We ran r²SCAN on Al7C3N3 in P6_3mc, #186 (300 K) and found that its cutoff frequency for 50% of the phonon heat transport is 157 cm-1 and its cutoff frequency for 90% of the phonon heat transport is 341 cm-1.

We ran r2SCAN+U on Ni2GaSbO6 in R3, #146 (300 K) and found that its cutoff frequency for 50% of the phonon heat transport is 76 cm-1 and its cutoff frequency for 90% of the phonon heat transport is 179 cm-1.